Computed values

compound; system; functional; remark; isotropic ¹⁷O hyperfine constant a_iso [MHz]; ¹⁷O hyperfine principal value (smallest in magnitude) [MHz]; principal ¹⁷O HFCC (middle in magnitude) [MHz]; largest-magnitude ¹⁷O A-tensor principal component [MHz]
a-Ga2O3; "O atom (neighbours Ga at 1.87 Å (which has 4 O), Ga at 1.88 Å (5 O), Ga at 1.92 Å (3 O); 2.99 Å from the defect) at an O vacancy (charge +1; the missing O was bonded to 3 Ga; nearest metals Ga at 1.7 Å, Ga at 2.0 Å, Ga at 2.3 Å, Ga at 3.1 Å and Ga at 3.2 Å)"; LAK on r2SCAN geometries; "not checked against measurements; a learned potential made the glass; this form is never the stable one in HSE06"; -62.4; -50.0; -50.4; -86.7
amorphous In-Ga-O with In:Ga = 1:1; "O atom (neighbours In at 2.09 Å (which has 5 O), In at 2.12 Å (5 O), In at 2.14 Å (6 O); 2.78 Å from the defect) at an O vacancy holding two H (charge +1; as H2; the missing O was bonded to 3 Ga; nearest metals Ga at 1.8 Å, Ga at 2.2 Å, Ga at 2.3 Å, Ga at 3.3 Å and In at 3.4 Å)"; LAK on r2SCAN geometries; "not checked against measurements; a learned potential made the glass; it may ionize in a larger cell; this form is never the stable one in HSE06"; -54.1; -48.5; -48.8; -64.9
amorphous InGaZnO_x (In/Ga/Zn molar ratio 1/3/6); "O atom (neighbours Zn at 1.98 Å (which has 4 O), Zn at 1.99 Å (4 O), Zn at 2.03 Å (5 O), In at 2.08 Å (4 O); 1.53 Å from the defect) at an O vacancy (charge +1; the missing O was bonded to 1 In, 1 Ga and 2 Zn; nearest metals Ga at 1.8 Å, In at 2.0 Å, Zn at 2.1 Å, Zn at 2.1 Å and Zn at 3.5 Å)"; r²SCAN; "not checked against measurements; a learned potential made the glass; this form is never the stable one in HSE06"; -75.0; -64.0; -64.0; -96.0
amorphous InGaZnO_x (In/Ga/Zn molar ratio 1/1/2); "O atom (neighbours Ga at 1.85 Å (which has 3 O), Ga at 1.86 Å (4 O), Zn at 1.97 Å (4 O); 3.17 Å from the defect) at an O vacancy (charge +1; the missing O was bonded to 1 Ga and 2 Zn; nearest metals Ga at 1.9 Å, Zn at 2.1 Å, Zn at 2.5 Å, Zn at 3.2 Å and Ga at 3.3 Å)"; HSE06 on r2SCAN geometries; "not checked against measurements; a learned potential made the glass; this form is never the stable one in HSE06"; -46.5; -35.1; -35.8; -68.7
amorphous InGaZnO4; "O atom (neighbours Ga at 1.80 Å (which has 4 O), Zn at 1.86 Å (4 O), In at 2.18 Å (6 O); 2.37 Å from the defect) at interstitial H (charge 0; as H on metal; nearest metals Zn at 1.9 Å, In at 2.7 Å, Ga at 2.9 Å, Ga at 3.2 Å and In at 3.2 Å)"; r²SCAN; "a learned potential made the glass; the structure isn't a minimum in HSE06; this form is never the stable one in HSE06"; -40.0; -15.7; -16.1; -88.2
amorphous Ga-Zn-O with Ga:Zn = 1:1; "O atom (neighbours Ga at 1.82 Å (which has 3 O), Ga at 1.83 Å (4 O), Zn at 1.96 Å (4 O); 3.1 Å from the defect) at an O vacancy (charge +1; the missing O was bonded to 2 Ga and 1 Zn; nearest metals Ga at 1.9 Å, Ga at 1.9 Å, Ga at 3.5 Å, Ga at 3.6 Å and Zn at 3.6 Å)"; HSE06 on r2SCAN geometries; "not checked against measurements; a learned potential made the glass; the structure isn't a minimum in HSE06; this form is never the stable one in HSE06"; -34.5; -23.7; -24.3; -55.4
amorphous Ga-Zn-O with Ga:Zn = 5:1; "O atom (neighbours Ga at 1.87 Å (which has 3 O), Ga at 1.88 Å (5 O), Ga at 1.95 Å (5 O); 2.82 Å from the defect) at an O vacancy holding one H (charge 0; as H on metal; the missing O was bonded to 3 Ga; nearest metals Ga at 1.7 Å, Ga at 1.8 Å, Ga at 2.0 Å, Ga at 3.2 Å and Ga at 3.5 Å)"; r²SCAN; "not checked against measurements; a learned potential made the glass; this form is never the stable one in HSE06"; -80.1; -72.4; -72.7; -95.3
amorphous InGaZnO_x (In/Ga/Zn molar ratio 3/1/2); "O atom (neighbours Zn at 2.06 Å (which has 4 O), In at 2.09 Å (6 O), In at 2.22 Å (5 O), In at 2.29 Å (7 O); 3.32 Å from the defect) at an O vacancy (charge +1; the missing O was bonded to 1 In and 2 Zn; nearest metals In at 2.0 Å, Zn at 2.1 Å, Zn at 2.2 Å, In at 3.3 Å and Ga at 3.5 Å)"; r²SCAN; "not checked against measurements; a learned potential made the glass; this form is never the stable one in HSE06"; -28.4; -20.3; -20.5; -44.3
amorphous In-Ga-Zn oxide (In:Ga:Zn = 4:1:1); "O atom (neighbours Ga at 1.83 Å (which has 4 O), In at 2.10 Å (3 O), In at 2.32 Å (5 O); 3.21 Å from the defect) at an O vacancy (charge +1; the missing O was bonded to 2 In and 1 Ga; nearest metals In at 1.5 Å, Ga at 2.6 Å, In at 2.7 Å, Zn at 3.2 Å and In at 4.7 Å)"; LAK on r2SCAN geometries; "not checked against measurements; a learned potential made the glass; this form is never the stable one in HSE06"; -43.3; -32.4; -32.7; -64.9
amorphous InGaZnO_x (In/Ga/Zn molar ratio 5/1/6); "O atom (neighbours Zn at 2.03 Å (which has 4 O), Zn at 2.08 Å (4 O), In at 2.25 Å (5 O), In at 2.26 Å (6 O); 2.56 Å from the defect) at interstitial H (charge 0; as H on metal; nearest metals Zn at 1.7 Å, Zn at 2.0 Å, Zn at 2.5 Å, In at 2.6 Å and Zn at 3.0 Å)"; r²SCAN; "a learned potential made the glass; the structure isn't a minimum in HSE06; this form is never the stable one in HSE06"; -23.0; -9.9; -10.2; -48.8
amorphous InGaZnO_x (In/Ga/Zn molar ratio 1/2/1); "O atom (neighbours Ga at 1.88 Å (which has 4 O), Zn at 1.91 Å (3 O), Zn at 1.99 Å (5 O); 3.06 Å from the defect) at an O vacancy (charge +1; the missing O was bonded to 1 In, 1 Ga and 1 Zn; nearest metals In at 1.9 Å, Zn at 2.0 Å, Ga at 2.6 Å, Ga at 3.7 Å and Ga at 3.9 Å)"; HSE06 on r2SCAN geometries; "not checked against measurements; a learned potential made the glass; this form is never the stable one in HSE06"; -64.0; -44.0; -44.0; -103
amorphous InGaZnO_x (In/Ga/Zn molar ratio 1/1/4); "O atom (neighbours Ga at 1.84 Å (which has 4 O), Zn at 1.91 Å (4 O), Zn at 1.98 Å (4 O); 2.44 Å from the defect) at interstitial H (charge 0; as H on metal; nearest metals Zn at 1.7 Å, Zn at 1.8 Å, Ga at 3.1 Å, Ga at 3.2 Å and Zn at 3.7 Å)"; HSE06 on r2SCAN geometries; "a learned potential made the glass; the structure isn't a minimum in HSE06; this form is never the stable one in HSE06"; -33.9; -15.8; -16.0; -70.0